Computed values

| crystal | space group | functional | lowest optical-branch frequency at the BZ center (negative for an imaginary mode) [cm^-1] |
|---|---|---|---|
| BaB2HfO6 | R-3 | HSE06 | 82.67 |